Calculated properties

According to rev-vdW-DF2//r2SCAN+rVV10, an inhibitor layer of imidazole (bound by imidazole → imidazole*) on amorphous Al2O3 with 7.2 OH per 100 Å² of surface (1.11 nm² cell) (remark: r2SCAN+rVV10 missed its lab check on layers' densities and losses; one more molecule would fit; one patch of a glass that a learned potential made; the slab has a lower form) has a ΔE_rxn per added molecule, 0.9 → 1.8 nm⁻² of -0.85 eV and a ΔE_rxn per added molecule, 1.8 → 2.7 nm⁻² of -0.52 eV.

At the r2SCAN+rVV10 on rev-vdW-DF2 geometries level, an ordered monolayer of the amine C8H19N (R-NH2 → RNH2*, R = octyl) on bare Cu(111) (remark: not checked against measurements; a small difference, which magnifies errors) shows a reaction energy per additional molecule as coverage goes from 3.64 to 4.55 nm⁻² (negative if favourable) of -0.9 eV.

According to rev-vdW-DF2//r2SCAN+rVV10, an inhibitor layer of butanal (bound by butanal → C4H7O* + H*) on clean C54-TiSi2(001) surface (1.57 nm² cell) (remark: r2SCAN+rVV10 missed its lab check on layers' densities and losses; the slab has a lower form) has a ΔE_rxn per added molecule, 1.3 → 1.9 nm⁻² of -1.73 eV, a ΔE_rxn per added molecule, 1.9 → 2.6 nm⁻² of -1.36 eV, a ΔE_rxn per added molecule, 2.6 → 3.2 nm⁻² of -1.27 eV, a ΔE_rxn per added molecule, 3.2 → 3.8 nm⁻² of -0.82 eV and a ΔE_rxn per added molecule, 3.8 → 4.5 nm⁻² of -0.43 eV.

At the r2SCAN+rVV10 level, an inhibitor layer of pyridine (bound by pyridine → C5H4N* + ½ H2) on clean TiN(100) (1.78 nm² cell) (remark: this method missed its lab check on layers' densities and losses; its electronic state is in doubt) shows a ΔE_rxn per added molecule, 0 → 0.6 nm⁻² of -0.80 eV, a ΔE_rxn per added molecule, 0.6 → 1.1 nm⁻² of -0.87 eV, a ΔE_rxn per added molecule, 1.1 → 1.7 nm⁻² of -0.84 eV, a ΔE_rxn per added molecule, 1.7 → 2.2 nm⁻² of -0.87 eV, a ΔE_rxn per added molecule, 2.2 → 2.8 nm⁻² of -0.84 eV and a ΔE_rxn per added molecule, 2.8 → 3.4 nm⁻² of -0.87 eV.

According to r2SCAN+rVV10 on rev-vdW-DF2 geometries, an ordered monolayer of the carboxylic acid C7H5F9O2 (R-COOH → RCOO* + H*, R = 1H,1H,2H,2H-perfluorohexyl, H* on a surface anion) on bare Cu2O(111) (remark: not checked against measurements; a non-stoichiometric surface may be more stable; a small difference, which magnifies errors; at one density or more, protons moved, so the layer isn't quite the equation's product; at one density or more, includes a rearrangement of the surface) has a reaction energy per additional molecule as coverage goes from 1.61 to 2.15 nm⁻² (negative if favourable) of -1.7 eV and a reaction energy per additional molecule as coverage goes from 2.15 to 3.23 nm⁻² (negative if favourable) of -2.2 eV.

According to optB88-vdW on rev-vdW-DF2 geometries, an ordered monolayer of the phosphonic acid C4H11O3P (R-PO(OH)2 → RPO3H* + ½ H2, R = butyl) on bare Au(111) (remark: not checked against measurements; without the herringbone reconstruction; a small difference, which magnifies errors) has a reaction energy per additional molecule as coverage goes from 3.43 to 3.92 nm⁻² (negative if favourable) of -0.7 eV and a reaction energy per additional molecule as coverage goes from 3.92 to 4.58 nm⁻² (negative if favourable) of -1.3 eV.

According to BEEF-vdW on rev-vdW-DF2 geometries, an ordered monolayer of the thiol C11H24S (R-SH → RS* + H*, R = undecyl, H* on a surface anion) on clean (101) facet of anatase-phase TiO2 (remark: not checked against measurements; a small difference, which magnifies errors; at one density or more, protons moved, so the layer isn't quite the equation's product) has a reaction energy per additional molecule as coverage goes from 2.58 to 3.45 nm⁻² (negative if favourable) of -0.6 eV and a reaction energy per additional molecule as coverage goes from 3.45 to 5.17 nm⁻² (negative if favourable) of -0.4 eV.

According to r2SCAN+rVV10, an inhibitor layer of acetic acid (bound by AcOH + OH* → C2H3O2* + H2O) on amorphous HfO2 with 6.7 OH per nm² (1.19 nm² cell) (remark: this method missed its lab check on layers' densities and losses; one patch of a glass that a learned potential made) has a ΔE_rxn per added molecule, 5 → 5.9 nm⁻² of -0.13 eV and a ΔE_rxn per added molecule, 5.9 → 6.7 nm⁻² of 0.25 eV.

According to optB88-vdW on rev-vdW-DF2 geometries, an ordered monolayer of the thiol C6H5F9S (R-SH → RS* + ½ H2, R = 1H,1H,2H,2H-perfluorohexyl) on clean Mo(110) (remark: not checked against measurements; a small difference, which magnifies errors) has a reaction energy per additional molecule as coverage goes from 2.38 to 2.86 nm⁻² (negative if favourable) of -3.3 eV and a reaction energy per additional molecule as coverage goes from 2.86 to 3.58 nm⁻² (negative if favourable) of -2.6 eV.

According to r2SCAN+rVV10, an inhibitor layer of acetic acid (bound by AcOH → C2H3O2* + ½ H2) on bare W(110) (1.48 nm² cell) (remark: this method missed its lab check on layers' densities and losses) has a ΔE_rxn per added molecule, 0 → 0.7 nm⁻² of -2.27 eV, a ΔE_rxn per added molecule, 0.7 → 1.3 nm⁻² of -2.33 eV, a ΔE_rxn per added molecule, 1.3 → 2.7 nm⁻² of -2.34 eV, a ΔE_rxn per added molecule, 2.7 → 3.4 nm⁻² of -2.41 eV, a ΔE_rxn per added molecule, 3.4 → 4 nm⁻² of -2.52 eV and a ΔE_rxn per added molecule, 4 → 4.7 nm⁻² of -2.38 eV.

According to r2SCAN+rVV10 on rev-vdW-DF2 geometries, an ordered monolayer of the aminosilane C8H21NSi (O-H* + R-SiMe2(NMe2) → O-SiMe2R* + HNMe2, R = butyl) on α-quartz SiO2(0001) with 9.7 geminal silanols per nm² (remark: not checked against measurements; a small difference, which magnifies errors) has a reaction energy per additional molecule as coverage goes from 1.95 to 2.44 nm⁻² (negative if favourable) of -0.8 eV and a reaction energy per additional molecule as coverage goes from 2.44 to 3.25 nm⁻² (negative if favourable) of 0.3 eV.

At the rev-vdW-DF2 level, an ordered monolayer of the carboxylic acid C3H6O2 (R-COOH → RCOO* + ½ H2, R = ethyl) on clean Co(0001) (remark: not checked against measurements; a small difference, which magnifies errors) shows a reaction energy per additional molecule as coverage goes from 3.81 to 4.76 nm⁻² (negative if favourable) of -1.4 eV and a reaction energy per additional molecule as coverage goes from 4.76 to 5.44 nm⁻² (negative if favourable) of -0.5 eV.